Simulation summary

- Sn$_{2}$Sr$_{6}$O (P2$_{1}$/c), neutral vacancy on the Sr sublattice (site 2 of 3), 36-atom cell: PBEsol+D3 (remark: doubtful: the run may have ended in a false, metastable or unconverged electronic or spin state) net spin magnetization integrated over the cell 0.001 μ_B, largest atomic spin magnetic moment 0.000 μ_B
- Ga$_{7}$Te$_{10}$ (R32), Mn atom occupying a Ga lattice site (site 1 of 3), 1 in 14: DFT-r2SCAN net spin magnetization integrated over the cell 4 μ_B, largest atomic spin magnetic moment 4.343 μ_B
- AgPd$_{14}$Mn (P4/mmm), neutral interstitial O atom, 32-atom cell: DFT-HSE06 net spin magnetization integrated over the cell 15.72 μ_B, largest atomic spin magnetic moment 4.408 μ_B
- Zn$_{2}$CdMgTe$_{4}$ (Pm), As atom occupying a Te lattice site (next to 1 Cd, 2 Mg and 1 Zn), 12.5% As: r²SCAN+D3(BJ)-ATM (remark: doubtful) net spin magnetization integrated over the cell 0.177 μ_B, largest atomic spin magnetic moment 0.038 μ_B
- Al$_{2}$ScN$_{3}$ (P$\bar{6}$m2), Hg atom occupying an Al lattice site (site 1 of 3), 1 in 12: DFT-r2SCAN net spin magnetization integrated over the cell 1 μ_B, largest atomic spin magnetic moment 0.180 μ_B
- HgCd$_{2}$Te$_{3}$ (C2), vanadium atom occupying a Cd lattice site, 25% V: DFT-r2SCAN (remark: doubtful: the moment doesn't fit the electron count, so bands are partly filled on this k-mesh) net spin magnetization integrated over the cell 2.755 μ_B, largest atomic spin magnetic moment 2.472 μ_B
- GaInScN$_{3}$ (C2/m), neutral vacancy on the Sc sublattice, 24-atom cell: LAK net spin magnetization integrated over the cell 3 μ_B, largest atomic spin magnetic moment 0.502 μ_B
- rock salt HfN, Rh atom occupying a Hf lattice site, 1 in 16: DFT-HSE06 net spin magnetization integrated over the cell 2.379 μ_B, largest atomic spin magnetic moment 1.658 μ_B
- C40 CrSi2 (P6222), Co substituting for Si, 1 in 18: r²SCAN+SOC net spin magnetization integrated over the cell 4.993 μ_B, largest atomic spin magnetic moment 1.408 μ_B, largest single-atom μ$_{orb}$ (magnitude) 0.068 μ_B
- zinc blende InSb (F$\bar{4}$3m), Ti atom occupying an In lattice site, 1 in 16: SCAN (remark: doubtful: the moment doesn't fit the electron count, so bands are partly filled on this k-mesh) net spin magnetization integrated over the cell 0.750 μ_B, largest atomic spin magnetic moment 0.886 μ_B
- 6R-TaS$_{2}$, vanadium atom occupying a Ta lattice site (site 2 of 2), 1 in 8: HSE12s (remark: doubtful: the run may have ended in a false, metastable or unconverged electronic or spin state) net spin magnetization integrated over the cell 1.157 μ_B
- Ga$_{3}$In$_{5}$Se$_{4}$S$_{4}$ (P1), Sb atom occupying a Se lattice site (site 2 of 4), 1 in 8: r²SCAN+D3(BJ) (remark: doubtful: the moment doesn't fit the electron count, so bands are partly filled on this k-mesh) net spin magnetization integrated over the cell 0.790 μ_B, largest atomic spin magnetic moment 0.126 μ_B
- Ni2GeO4 (Fd-3m), Mn substituting for Ge, 1 in 8: DFT-PBEsol net spin magnetization integrated over the cell 34.92 μ_B
- wolframite-type TaScO$_{4}$, Gd atom occupying a Sc lattice site, 1 in 4: DFT-PBEsol net spin magnetization integrated over the cell 7 μ_B, largest atomic spin magnetic moment 6.743 μ_B
- gamma-Si$_{3}$N$_{4}$ (Fd$\bar{3}$m), Mg atom occupying a Si lattice site (6-fold site), 16.7% Mg: DFT (LDA) (remark: doubtful) net spin magnetization integrated over the cell 0.351 μ_B, largest atomic spin magnetic moment 0.023 μ_B
- HfTi3O8 (Cm), neutral O vacancy (site 3 of 8), 36-atom cell: DFT-r2SCAN (remark: doubtful) net spin magnetization integrated over the cell 0.445 μ_B, largest atomic spin magnetic moment 0.087 μ_B
- t-HfO$_{2}$, Fe atom occupying a Hf lattice site, 25% Fe: r²SCAN+rVV10 net spin magnetization integrated over the cell 4 μ_B, largest atomic spin magnetic moment 3.202 μ_B
- Ni3In (P63/mmc), Pd substituting for Ni, 1 in 18: vdW-DF-C09 (remark: doubtful) net spin magnetization integrated over the cell 2.64 μ_B
- SnCa$_{2}$O$_{4}$ (Pbam), Ir atom occupying a Sn lattice site, 1 in 4: SCAN+rVV10 net spin magnetization integrated over the cell 0.999 μ_B, largest atomic spin magnetic moment 0.692 μ_B
- Cr$_{2}$MgO$_{4}$ (Cmcm), neutral vacancy on the O sublattice (next to 3 Cr and 2 Mg), 42-atom cell: MS-B86bl (remark: not the ground state) net spin magnetization integrated over the cell 36 μ_B, largest atomic spin magnetic moment 2.864 μ_B
- InBr (Cmcm), Zn atom occupying an In lattice site, 1 in 12: DFT-HSE06 net spin magnetization integrated over the cell 1 μ_B, largest atomic spin magnetic moment 0.176 μ_B
- wolframite-type TaGaO$_{4}$ (P2/c), Na atom occupying a Ta lattice site, 1 in 8: mBEEF net spin magnetization integrated over the cell 2.003 μ_B, largest atomic spin magnetic moment 0.710 μ_B
- Zn$_{2}$Sr$_{2}$Sb$_{2}$O (P6$_{3}$/mmc), neutral vacancy on the Sr sublattice (3-fold site), 42-atom cell: r²SCAN+D3(BJ)-ATM (remark: doubtful: the moment doesn't fit the electron count, so bands are partly filled on this k-mesh) net spin magnetization integrated over the cell 0.889 μ_B, largest atomic spin magnetic moment 0.048 μ_B
- AuSb$_{2}$F$_{12}$ (P$\bar{1}$), neutral interstitial Cu atom, 30-atom cell: r²SCAN+D3(BJ) net spin magnetization integrated over the cell 1 μ_B, largest atomic spin magnetic moment 0.521 μ_B